compound & case & theory & remark & impurity segregation energy from substitutional solution in bulk molybdenum, energetically most favourable site (negative if bound) [eV] \\
\hline
bcc Mo Σ5 (310)[001] symmetrical tilt grain boundary with Ge impurity & solute coverage of one atom per 0.78 nm² & RPBE & the same calculation in r2SCAN missed its lab check & -0.57 \\